Computed values

* PbSn2Te3 (Immm), (100) face, 4.5 Å thin film: HSEsol+SOC calculated band gap 1.07 eV
* BiSbSeTe2 (Cm), ultrathin sheet, 2 ML: HSE06+D3(BJ) calculated band gap 0.82 eV
* SrPtGa3 (Cmcm), (100) face, 9.4 Å thin film: HSE06 calculated band gap 0.00 eV
* TaCoNi2 (I-4m2), (100) face, 7.2 Å thin film: HSE06 calculated band gap 0.00 eV